{"formula": "NaFe(SeO3)2", "sg": "P21/c", "xc": "r2SCAN", "current spin polarization P (maximized over direction) [%]": 0.0, "maximum altermagnetic spin splitting [eV]": 0.00, "average altermagnetic (AM) splitting of opposite-spin bands [eV]": 0.000, "stabilization energy of the best altermagnetic state over the best non-altermagnetic state [meV per magnetic atom]": -0.2}
{"formula": "Rb3Mn2Cl7", "sg": "I4/mmm", "xc": "r²SCAN+U+rVV10", "current spin polarization P (maximized over direction) [%]": 0.0, "maximum altermagnetic spin splitting [eV]": 0.00, "average altermagnetic (AM) splitting of opposite-spin bands [eV]": 0.000}
{"formula": "TlTiF4", "sg": "C2/c", "xc": "r²SCAN+rVV10", "current spin polarization P (maximized over direction) [%]": 0.0, "maximum altermagnetic spin splitting [eV]": 0.00, "average altermagnetic (AM) splitting of opposite-spin bands [eV]": 0.000, "stabilization energy of the best altermagnetic state over the best non-altermagnetic state [meV per magnetic atom]": -2.6}
{"formula": "LiMnIO6", "sg": "P312", "xc": "r2SCAN", "current spin polarization P (maximized over direction) [%]": 0.0, "maximum altermagnetic spin splitting [eV]": 0.00, "average altermagnetic (AM) splitting of opposite-spin bands [eV]": 0.000}